Computed values

Ti2(PO4)3 (space group R-3c); DFT (r2SCAN); first moment of the normalized phonon density of states 473 cm-1; Debye temperature from the mean phonon frequency 908 K; width of the widest forbidden frequency range between phonon bands 369 cm-1; zero-point energy (ZPE) 88.0 meV/atom; specific isochoric heat capacity c_v at T = 298 K 0.743 J/(g K)
Cu2GeS3 (space group Imm2); DFT (r2SCAN); first moment of the normalized phonon density of states 206 cm-1; Debye temperature from the mean phonon frequency 395 K; width of the widest forbidden frequency range between phonon bands 54 cm-1; zero-point energy (ZPE) 38.3 meV/atom; specific isochoric heat capacity c_v at T = 298 K 0.458 J/(g K) [experiment: Cu2GeS3 (Cc): Debye temperature 254 K (300 K)]
PrMn2Si2 (space group I4/mmm, No. 139); DFT (r2SCAN); average vibrational frequency of the praseodymium atoms 113 cm-1; average vibrational frequency of the manganese atoms 180 cm-1; average vibrational frequency of the silicon atoms 281 cm-1
Cu6TaNbS8 (space group P-4m2); DFT (r2SCAN); average vibrational frequency of the copper atoms 127 cm-1; average vibrational frequency of the tantalum atoms 165 cm-1; average vibrational frequency of the niobium atoms 241 cm-1; average vibrational frequency of the sulfur atoms 271 cm-1
beta-mercury sulfide (space group F-43m, No. 216); r2SCAN+rVV10; first moment of the normalized phonon density of states 147 cm-1; Debye temperature from the mean phonon frequency 281 K; width of the widest forbidden frequency range between phonon bands 66 cm-1; zero-point energy (ZPE) 27.3 meV/atom; specific isochoric heat capacity c_v at T = 298 K 0.202 J/(g K) [experiment: HgS (phase not stated): Debye temperature 152 K (calorimetric, extrapolated to 0 K)]
francisite-type BiCu3O2(SeO3)2I; r2SCAN+rVV10; average vibrational frequency of the bismuth atoms 97 cm-1; average vibrational frequency of the copper atoms 198 cm-1; average vibrational frequency of the selenium atoms 256 cm-1; average vibrational frequency of the iodine atoms 72 cm-1; average vibrational frequency of the oxygen atoms 430 cm-1
Bi3InTe6 (space group R3m); r2SCAN+rVV10; average vibrational frequency of the bismuth atoms 70 cm-1; average vibrational frequency of the indium atoms 90 cm-1; average vibrational frequency of the tellurium atoms 91 cm-1
Ag2HgGeTeSe3 (space group Cm, No. 8); r2SCAN+rVV10; first moment of the normalized phonon density of states 117 cm-1; Debye temperature from the mean phonon frequency 224 K; width of the widest forbidden frequency range between phonon bands 41 cm-1; zero-point energy (ZPE) 21.7 meV/atom; specific isochoric heat capacity c_v at T = 298 K 0.225 J/(g K)
Sc2CrVO6 (space group R3, No. 146); r2SCAN+U; average vibrational frequency of the scandium atoms 278 cm-1; average vibrational frequency of the chromium atoms 310 cm-1; average vibrational frequency of the vanadium atoms 298 cm-1; average vibrational frequency of the oxygen atoms 444 cm-1
HgZnSe2 (space group Pmn21); r2SCAN+rVV10; average vibrational frequency of the mercury atoms 60 cm-1; average vibrational frequency of the zinc atoms 140 cm-1; average vibrational frequency of the selenium atoms 153 cm-1
In3PO4 (space group P6_3, No. 173); DFT (r2SCAN); average vibrational frequency of the indium atoms 75 cm-1; average vibrational frequency of the phosphorus atoms 610 cm-1; average vibrational frequency of the oxygen atoms 448 cm-1
tetragonal Nb5Ge3; DFT (r2SCAN); average vibrational frequency of the niobium atoms 179 cm-1; average vibrational frequency of the germanium atoms 195 cm-1
In3TeSe3 (space group R-3, No. 148); r2SCAN+rVV10; first moment of the normalized phonon density of states 116 cm-1; Debye temperature from the mean phonon frequency 223 K; width of the widest forbidden frequency range between phonon bands 34 cm-1; zero-point energy (ZPE) 21.6 meV/atom; specific isochoric heat capacity c_v at T = 298 K 0.238 J/(g K)
Ba4BiSbO (space group I4mm, No. 107); r2SCAN+rVV10; average vibrational frequency of the barium atoms 78 cm-1; average vibrational frequency of the bismuth atoms 60 cm-1; average vibrational frequency of the antimony atoms 88 cm-1; average vibrational frequency of the oxygen atoms 255 cm-1
barium arsenate (space group R-3m, No. 166); DFT (r2SCAN); average vibrational frequency of the barium atoms 98 cm-1; average vibrational frequency of the arsenic atoms 328 cm-1; average vibrational frequency of the oxygen atoms 415 cm-1
zinc-blende AlP (space group F-43m); DFT (r2SCAN); average vibrational frequency of the aluminum atoms 311 cm-1; average vibrational frequency of the phosphorus atoms 306 cm-1
Ba3Al4O9 (space group P-1, No. 2); DFT (r2SCAN); average vibrational frequency of the barium atoms 101 cm-1; average vibrational frequency of the aluminum atoms 480 cm-1; average vibrational frequency of the oxygen atoms 443 cm-1
Ba3Te2Se (space group P-3m1, No. 164); r2SCAN+rVV10; average vibrational frequency of the barium atoms 83 cm-1; average vibrational frequency of the tellurium atoms 85 cm-1; average vibrational frequency of the selenium atoms 102 cm-1
C6H14Cl4N4 (space group Pnnm, No. 58); r2SCAN+rVV10; average vibrational frequency of the carbon atoms 901 cm-1; average vibrational frequency of the hydrogen atoms 1692 cm-1; average vibrational frequency of the nitrogen atoms 740 cm-1; average vibrational frequency of the chlorine atoms 133 cm-1
Na2HPO3·5H2O (space group Pmn21); r2SCAN+rVV10; average vibrational frequency of the sodium atoms 186 cm-1; average vibrational frequency of the hydrogen atoms 1681 cm-1; average vibrational frequency of the phosphorus atoms 573 cm-1; average vibrational frequency of the oxygen atoms 403 cm-1
Ag3CuF8 (space group R-3m, No. 166); DFT (r2SCAN); average vibrational frequency of the silver atoms 129 cm-1; average vibrational frequency of the copper atoms 272 cm-1; average vibrational frequency of the fluorine atoms 263 cm-1
InAlN2 (space group I-42d); DFT (r2SCAN); average vibrational frequency of the indium atoms 165 cm-1; average vibrational frequency of the aluminum atoms 423 cm-1; average vibrational frequency of the nitrogen atoms 566 cm-1
AgCu2MnSe4 (space group I-42m, No. 121); DFT (r2SCAN); average vibrational frequency of the silver atoms 81 cm-1; average vibrational frequency of the copper atoms 133 cm-1; average vibrational frequency of the manganese atoms 187 cm-1; average vibrational frequency of the selenium atoms 137 cm-1
vanadium monosulfide (space group P6_3/mmc, No. 194); DFT (r2SCAN); average vibrational frequency of the vanadium atoms 202 cm-1; average vibrational frequency of the sulfur atoms 285 cm-1